First-principles data

According to DFT-PBE, a neutral vacancy (V_Li) (site 2 of 2) in 9R elemental lithium [R-3m] (48-atom cell, from the pure elements) (remark: doubtful: it includes the strain energy of another functional's geometry) has an E_f of 0.67 eV.
According to PBE+D3(BJ), Se substituting for Te (3-fold site) in pilsenite (Bi4Te3) [R-3m] (1 in 12) has a unit-cell edge length a of 4.430 Å, a c lattice constant of 41.41 Å, a ⟨d_NN⟩ (dopant site, 3-fold coordination) of 2.920 Å and a ΔV_atom/V_atom of -0.886 %.
According to PET-OMat-S (machine-learned potential), CuAu-type PtNi (remark: doubtful: the cell and its end members may not have kept one structure) has a mixing energy relative to Ni and Pt in the Fm-3m structure of -98.03 meV atom⁻¹.
At the rVV10 level, a sheet of tetragonal SnSiTe [P4/nmm] (2 layers) shows a cleaving energy of 0.54 J/m2.